At the HSE06@PBE level, a sheet of WSSe (P-3m1) (3 layers) (remark: doubtful) shows an electron affinity of 4.02 eV.

According to PBE, AlIn2P2As(11-20) (P3m1, trigonal) (8.3 Å film) has an electron affinity of 3.92 eV.

At the r2SCAN level, a neutral C interstitial in TaGe2 (P3212) (27-atom cell, Ta-rich) shows a formation energy of 3.66 eV.

At the PBE level, ordered Hf0.5Ti0.5O2(010) (Pc, monoclinic) (5.0 Å film) shows an electron affinity of 4.30 eV.

At the r2SCAN level, In2Sc4AlYN8 (C2/m, monoclinic) shows a formation energy of -1.42 eV/atom.

According to PBE, WNbTa2C4 (P3m1, trigonal) has a density of states within about 0.4 eV of the Fermi level of 0.252 states/eV per atom.

According to PBEsol, ordered Ga0.5Al0.5N(100) (P-4m2, tetragonal) (7.9 Å film) has an ionization potential of 5.59 eV.

At the PBEsol level, ZrTaN(100) (P4/nmm, tetragonal) (6.2 Å film) shows a density of states within about 0.2 eV of the Fermi level of 1.042 states/eV per atom.